DFT results

r2SCAN run on Al₄InYSc₆N₁₂ [Cm] finished: directionally averaged hole effective mass (harmonic mean) = 1.876 mₑ
vdW-DF-cx run on magnesium iridium oxide Mg₃IrO₆ [R3̄] (remark: doubtful: it includes the strain energy of another functional's geometry) finished: enthalpy of formation = -2.12 eV atom⁻¹
vdW-DF-C09 run on indium manganese gallium chloride InMnGaCl₆ [P312], magnetic moments reversed on every other (0001) plane (remark: doubtful: it includes the strain energy of another functional's geometry) finished: energy referenced to the solution from a ferromagnetic initial guess = -1.79 meV per Mn atom
PET-OMat-S (machine-learned potential) run on Mn-Cu-Pb compound Mn₂CuPb [F4̄3m] finished: volume = 16.3 A^3/atom
HSE06 run on CuCr2Te4 [Fd-3m], spins tetrahedral finished: highest spin magnetic moment among all atomic sites = 3.160 Bohr magnetons [experimental value: CuCr2Te4 (spinel, Fd-3m): ordered moment 3.1118 μB (for Cr, 4.2 K, B site)]
r2SCAN run on RbScSSe [R3m] finished: electron effective mass m* = 0.68 mₑ
r2SCAN run on vanadium gallium germanide V₂GaGe [P6₃/mmc] (remark: doubtful) finished: electronic DOS in a window of about ±0.2 eV centered on the Fermi energy = 0.836 states/eV per atom
PBEsol run on silver gold gallium oxide AgAu₃Ga₄O₈ [R3̄m] finished: enthalpy of formation = -1.25 eV atom⁻¹